DFT results

PBEsol run on a single Fe adatom at a B step (with a triangular microfacet) of Pt(111) finished: energy at the step's foot relative to the terrace = -0.784 eV